K2Pb2AsSb (P3m1, #156) was studied in MACE-MPA-0 (machine-learned potential), where its ΔE_f equals -0.3 eV per atom.

Within DFT-PBEsol, Ti2IrGe2 (P4/mnc, #128) is found to have a ΔE_f of -0.7 eV per atom.

Within DFT-r2SCAN, LaIrAuGa2 (P4/nmm, #129) is found to have a ΔE_f of -0.8 eV per atom.

Within N12, Pb3CdS2Se2 (R-3m, #166) (remark: doubtful: it includes the strain energy of another functional's geometry) is found to have a ΔE_f of -0.4 eV per atom.